Simulation summary

[ωB97X-D3(BJ)] gaseous MoO2Cl2(NHMe2)⁺, doublet, in loosely held pieces, cation of: dichloro(dimethylamine)dioxomolybdenum: shortest Mo–O distance = 1.651 Å, shortest Mo–Cl distance = 2.213 Å, Mo–N interatomic distance = 4.195 Å